## melilite-type strontium magnesium disilicate
r2SCAN meta-GGA results
largest squared coupling factor of the longitudinal thickness mode: 0.0 %
maximum longitudinal piezoelectric coefficient d33: 0.1 pC/N
e33,max: 0.02 C/m²
largest transverse piezoelectric stress coefficient e31,f of a film clamped in plane: 0.15 C/m²
highest longitudinal piezoelectric g constant: 0.9 mV m/N
max. harvester FoM e31,f²/ε: 0.4 GPa

## HfV₂O₆ (C2/m)
a symmetry test for piezoelectricity results
largest squared coupling factor of the longitudinal thickness mode: 0.0 %
maximum longitudinal piezoelectric coefficient d33: 0.0 pC/N
absolute value of the piezoelectric charge constant d33 along the c axis: 0.0 pC/N
e33,max: 0.00 C/m²
largest transverse piezoelectric stress coefficient e31,f of a film clamped in plane: 0.00 C/m²
highest longitudinal piezoelectric g constant: 0.0 mV m/N

## LaBi₄Fe₅O₁₅ (P1)
r2SCAN+U, with HSE06's ε∞ results
largest squared coupling factor of the longitudinal thickness mode: 26.7 %
highest longitudinal piezoelectric g constant: 77.5 mV m/N
max. harvester FoM e31,f²/ε: 24.5 GPa
max. thickness-shear k²: 35.8 %

## ferroelectric sodium nitrite
r2SCAN meta-GGA results
largest squared coupling factor of the longitudinal thickness mode: 1.1 %
maximum longitudinal piezoelectric coefficient d33: 8.9 pC/N
e33,max: 0.11 C/m²
largest transverse piezoelectric stress coefficient e31,f of a film clamped in plane: 0.22 C/m²
highest longitudinal piezoelectric g constant: 249.4 mV m/N
max. harvester FoM e31,f²/ε: 1.4 GPa

## MoO(PO₄) (Cc)
r2SCAN+U, with HSE06's ε∞ results
largest squared coupling factor of the longitudinal thickness mode: 29.9 %
highest longitudinal piezoelectric g constant: 167.7 mV m/N
max. harvester FoM e31,f²/ε: 17.7 GPa
max. thickness-shear k²: 22.5 %

## Na₂CdSiO₄ (I4̄2m)
r2SCAN meta-GGA results
largest squared coupling factor of the longitudinal thickness mode: 5.8 %
maximum longitudinal piezoelectric coefficient d33: 9.4 pC/N
e33,max: 0.65 C/m²
largest transverse piezoelectric stress coefficient e31,f of a film clamped in plane: 0.70 C/m²
highest longitudinal piezoelectric g constant: 157.6 mV m/N
max. harvester FoM e31,f²/ε: 9.0 GPa

## ZnGa2GeN4 (I-42m)
r2SCAN meta-GGA results
largest squared coupling factor of the longitudinal thickness mode: 0.5 %
maximum longitudinal piezoelectric coefficient d33: 1.4 pC/N
e33,max: 0.43 C/m²
largest transverse piezoelectric stress coefficient e31,f of a film clamped in plane: 0.38 C/m²
highest longitudinal piezoelectric g constant: 15.5 mV m/N
max. harvester FoM e31,f²/ε: 1.6 GPa

## BaSrLuBiO₆ (Pc)
r2SCAN meta-GGA results
largest squared coupling factor of the longitudinal thickness mode: 0.4 %
maximum longitudinal piezoelectric coefficient d33: 2.8 pC/N
e33,max: 0.41 C/m²
largest transverse piezoelectric stress coefficient e31,f of a film clamped in plane: 0.37 C/m²
highest longitudinal piezoelectric g constant: 16.4 mV m/N
max. harvester FoM e31,f²/ε: 0.8 GPa

## half-Heusler NbCoSn
r2SCAN meta-GGA results
largest squared coupling factor of the longitudinal thickness mode: 3.8 %
maximum longitudinal piezoelectric coefficient d33: 12.5 pC/N
e33,max: 1.79 C/m²
largest transverse piezoelectric stress coefficient e31,f of a film clamped in plane: 2.02 C/m²
highest longitudinal piezoelectric g constant: 37.1 mV m/N
max. harvester FoM e31,f²/ε: 12.9 GPa

## Ca₄MnSe₅ (I4̄)
r2SCAN+rVV10, with HSE06's ε∞ results
largest squared coupling factor of the longitudinal thickness mode: 3.8 %
highest longitudinal piezoelectric g constant: 260.8 mV m/N
max. harvester FoM e31,f²/ε: 2.6 GPa
max. thickness-shear k²: 14.4 %

## SiTe (Cmc21)
r2SCAN+rVV10 results
largest squared coupling factor of the longitudinal thickness mode: 1.2 %
maximum longitudinal piezoelectric coefficient d33: 8.39 pC/N
e33,max: 0.40 C/m²
largest transverse piezoelectric stress coefficient e31,f of a film clamped in plane: 0.29 C/m²
highest longitudinal piezoelectric g constant: 63.1 mV m/N
max. harvester FoM e31,f²/ε: 0.9 GPa

## Mg₄MnSe₅ (I4̄)
r2SCAN+rVV10, with HSE06's ε∞ results
largest squared coupling factor of the longitudinal thickness mode: 1.3 %
highest longitudinal piezoelectric g constant: 84.8 mV m/N
max. harvester FoM e31,f²/ε: 0.9 GPa
max. thickness-shear k²: 3.3 %

## Na₂ZnGeO₄ (Pc)
r2SCAN meta-GGA results
largest squared coupling factor of the longitudinal thickness mode: 12.3 %
maximum longitudinal piezoelectric coefficient d33: 16.9 pC/N
e33,max: 0.95 C/m²
largest transverse piezoelectric stress coefficient e31,f of a film clamped in plane: 1.13 C/m²
highest longitudinal piezoelectric g constant: 206.0 mV m/N
max. harvester FoM e31,f²/ε: 19.0 GPa

## Gd₃Y₅O₁₂ (P1)
r2SCAN, with HSE06's ε∞ results
largest squared coupling factor of the longitudinal thickness mode: 0.0 %
highest longitudinal piezoelectric g constant: 1.2 mV m/N
max. harvester FoM e31,f²/ε: 0.0 GPa
max. thickness-shear k²: 0.0 %

## CaTe (F-43m)
r2SCAN+rVV10 results
largest squared coupling factor of the longitudinal thickness mode: 3.6 %
maximum longitudinal piezoelectric coefficient d33: 21.5 pC/N
e33,max: 0.27 C/m²
largest transverse piezoelectric stress coefficient e31,f of a film clamped in plane: 0.31 C/m²
highest longitudinal piezoelectric g constant: 347.9 mV m/N
max. harvester FoM e31,f²/ε: 1.8 GPa

## Mg3CdS4 (P-43m)
r2SCAN+rVV10 results
largest squared coupling factor of the longitudinal thickness mode: 2.3 %
maximum longitudinal piezoelectric coefficient d33: 6.4 pC/N
e33,max: 0.38 C/m²
largest transverse piezoelectric stress coefficient e31,f of a film clamped in plane: 0.35 C/m²
highest longitudinal piezoelectric g constant: 101.1 mV m/N
max. harvester FoM e31,f²/ε: 2.0 GPa

## ZrTi₂O₆ (P1)
r2SCAN meta-GGA results
largest squared coupling factor of the longitudinal thickness mode: 0.4 %
maximum longitudinal piezoelectric coefficient d33: 3.9 pC/N
e33,max: 0.74 C/m²
largest transverse piezoelectric stress coefficient e31,f of a film clamped in plane: 0.59 C/m²
highest longitudinal piezoelectric g constant: 10.6 mV m/N
max. harvester FoM e31,f²/ε: 0.7 GPa

## Cu2ZnSiSe2S2 (C2)
r2SCAN meta-GGA results
largest squared coupling factor of the longitudinal thickness mode: 0.0 %
maximum longitudinal piezoelectric coefficient d33: 0.7 pC/N
e33,max: 0.06 C/m²
largest transverse piezoelectric stress coefficient e31,f of a film clamped in plane: 0.08 C/m²
highest longitudinal piezoelectric g constant: 8.1 mV m/N
max. harvester FoM e31,f²/ε: 0.1 GPa

## Na2HgGeO4 (I-4)
r2SCAN meta-GGA results
largest squared coupling factor of the longitudinal thickness mode: 8.4 %
maximum longitudinal piezoelectric coefficient d33: 16.6 pC/N
e33,max: 0.89 C/m²
largest transverse piezoelectric stress coefficient e31,f of a film clamped in plane: 0.94 C/m²
highest longitudinal piezoelectric g constant: 163.4 mV m/N
max. harvester FoM e31,f²/ε: 10.2 GPa

## Y3GaO6 (Cmc21)
r2SCAN+rVV10 results
largest squared coupling factor of the longitudinal thickness mode: 0.3 %
maximum longitudinal piezoelectric coefficient d33: 2.36 pC/N
e33,max: 0.28 C/m²
largest transverse piezoelectric stress coefficient e31,f of a film clamped in plane: 0.37 C/m²
highest longitudinal piezoelectric g constant: 20.0 mV m/N
max. harvester FoM e31,f²/ε: 1.2 GPa

## In₃AlN₄ (Cm)
r2SCAN meta-GGA results
largest squared coupling factor of the longitudinal thickness mode: 3.5 %
maximum longitudinal piezoelectric coefficient d33: 6.0 pC/N
e33,max: 1.05 C/m²
largest transverse piezoelectric stress coefficient e31,f of a film clamped in plane: 0.93 C/m²
highest longitudinal piezoelectric g constant: 50.8 mV m/N
max. harvester FoM e31,f²/ε: 7.7 GPa

## MgZn₃O₄ (Cm)
r2SCAN meta-GGA results
largest squared coupling factor of the longitudinal thickness mode: 10.7 %
maximum longitudinal piezoelectric coefficient d33: 13.4 pC/N
e33,max: 1.36 C/m²
largest transverse piezoelectric stress coefficient e31,f of a film clamped in plane: 1.37 C/m²
highest longitudinal piezoelectric g constant: 131.2 mV m/N
max. harvester FoM e31,f²/ε: 22.0 GPa

## HgBeS₂ (I4̄2d)
r2SCAN meta-GGA results
largest squared coupling factor of the longitudinal thickness mode: 0.5 %
maximum longitudinal piezoelectric coefficient d33: 3.5 pC/N
e33,max: 0.31 C/m²
largest transverse piezoelectric stress coefficient e31,f of a film clamped in plane: 0.36 C/m²
highest longitudinal piezoelectric g constant: 26.3 mV m/N
max. harvester FoM e31,f²/ε: 1.1 GPa

## Bi₂TeS₂ (R3m)
r2SCAN+rVV10 results
largest squared coupling factor of the longitudinal thickness mode: 7.3 %
maximum longitudinal piezoelectric coefficient d33: 23.3 pC/N
e33,max: 0.76 C/m²
largest transverse piezoelectric stress coefficient e31,f of a film clamped in plane: 0.82 C/m²
highest longitudinal piezoelectric g constant: 126.7 mV m/N
max. harvester FoM e31,f²/ε: 0.9 GPa

## Ba₃La₄O₉ (R3)
r2SCAN meta-GGA results
largest squared coupling factor of the longitudinal thickness mode: 1.9 %
maximum longitudinal piezoelectric coefficient d33: 8.0 pC/N
e33,max: 0.97 C/m²
largest transverse piezoelectric stress coefficient e31,f of a film clamped in plane: 0.42 C/m²
highest longitudinal piezoelectric g constant: 25.0 mV m/N
max. harvester FoM e31,f²/ε: 0.6 GPa

## Cd₅OS₄ (I4̄)
r2SCAN+rVV10 results
largest squared coupling factor of the longitudinal thickness mode: 3.0 %
maximum longitudinal piezoelectric coefficient d33: 10.6 pC/N
e33,max: 0.52 C/m²
largest transverse piezoelectric stress coefficient e31,f of a film clamped in plane: 0.54 C/m²
highest longitudinal piezoelectric g constant: 113.1 mV m/N
max. harvester FoM e31,f²/ε: 3.3 GPa

## Na2ZnSiO4 (Pc)
r2SCAN meta-GGA results
largest squared coupling factor of the longitudinal thickness mode: 9.1 %
maximum longitudinal piezoelectric coefficient d33: 12.3 pC/N
e33,max: 0.86 C/m²
largest transverse piezoelectric stress coefficient e31,f of a film clamped in plane: 0.99 C/m²
highest longitudinal piezoelectric g constant: 170.4 mV m/N
max. harvester FoM e31,f²/ε: 15.9 GPa

## InCrCl6 (C2)
r2SCAN, with HSE06's ε∞ results
largest squared coupling factor of the longitudinal thickness mode: 0.2 %
highest longitudinal piezoelectric g constant: 42.3 mV m/N
max. harvester FoM e31,f²/ε: 0.2 GPa
max. thickness-shear k²: 0.7 %

## chalcopyrite BeSnAs₂
r2SCAN meta-GGA results
largest squared coupling factor of the longitudinal thickness mode: 0.0 %
maximum longitudinal piezoelectric coefficient d33: 0.7 pC/N
e33,max: 0.09 C/m²
largest transverse piezoelectric stress coefficient e31,f of a film clamped in plane: 0.07 C/m²
highest longitudinal piezoelectric g constant: 6.3 mV m/N
max. harvester FoM e31,f²/ε: 0.0 GPa

## KNa2BaFeTi3Si4O18 (P1)
r2SCAN+U, with HSE06's ε∞ results
largest squared coupling factor of the longitudinal thickness mode: 1.4 %
highest longitudinal piezoelectric g constant: 45.4 mV m/N
max. harvester FoM e31,f²/ε: 1.7 GPa
max. thickness-shear k²: 2.9 %

## Gd₅Y₃O₁₂ (I2₁2₁2₁)
r2SCAN, with HSE06's ε∞ results
largest squared coupling factor of the longitudinal thickness mode: 0.0 %
highest longitudinal piezoelectric g constant: 0.1 mV m/N
max. harvester FoM e31,f²/ε: 0.0 GPa
max. thickness-shear k²: 0.0 %

## LuVO₃ perovskite
a symmetry test for piezoelectricity results
largest squared coupling factor of the longitudinal thickness mode: 0.0 %
maximum longitudinal piezoelectric coefficient d33: 0.0 pC/N
absolute value of the piezoelectric charge constant d33 along the c axis: 0.0 pC/N
e33,max: 0.00 C/m²
largest transverse piezoelectric stress coefficient e31,f of a film clamped in plane: 0.00 C/m²
highest longitudinal piezoelectric g constant: 0.0 mV m/N